Calculated properties

formula	symmetry	theory	ε∞ (r2SCAN)	experiment
Ga2SnTe	I-42d	r2SCAN, on the structure from HSEsol	15.85	-
AlSb	F-43m	r2SCAN, on the structure from HSEsol	10.07	electronic permittivity 10.2 (cubic)
Cu3 S3 Tm1	R-3	r2SCAN, on the structure from HSE06	8.45	-
LiNbO3-type LiTaO3	-	r2SCAN, on the structure from HSE06	4.62	electronic permittivity 4.497 (single crystal, in the basal plane, 300 K, polarized infrared reflectivity)
As3 In5 S3	Pmm2	r2SCAN, on the structure from HSEsol	7.92	-
Ca1 Ge3 Se4	R3m	r2SCAN, on the structure from HSEsol	16.82	-
O8 Sr3 V2	R-3m	r2SCAN, on the structure from r2SCANh	3.58	-
Be1 Mg1 P4 Sn2	I-4	r2SCAN, on the structure from B3LYP	9.36	-
Tl2CdGeTe4	I-42m	r2SCAN, on the structure from HSEsol	12.06	-
Ge3 O8 Zn2	P4332	r2SCAN, on the structure from HSE06	3.67	-
B3 Bi2 Na3 O9	P21/c	r2SCAN, on the structure from r2SCANh	3.38	-
Li2 O7 W2	P-1	r2SCAN, on the structure from r2SCAN	3.48	-
wolframite-type MgWO4	P2/c	r2SCAN, on the structure from HSE06	4.06	-
Al1 Cd1 Cu1 Te3	Cm	r2SCAN, on the structure from HSEsol	8.32	-
Cu3 Tb1 Te3	R-3	r2SCAN, on the structure from HSE06	11.97	-
Na2 O13 Ti6	C2/m	r2SCAN, on the structure from r2SCANh	4.77	-
Nd1 O1 Sb1 Zn1	P4/nmm	r2SCAN, on the structure from HSEsol	10.32	-
LiBeSb	P63mc	r2SCAN, on the structure from r2SCAN	11.73	-
matsubaraite (Sr4Ti5Si4O22)	C2/m	r2SCAN, on the structure from r2SCAN	3.99	-
O8 Rb2 Ti1 V2	P4bm	r2SCAN, on the structure from r2SCAN	3.19	-
Cu2 O7 Sr4	P21/c	r2SCAN, on the structure from HSE06	5.92	-
LiGaGe2Te6	Cc	r2SCAN, on the structure from HSEsol	8.99	-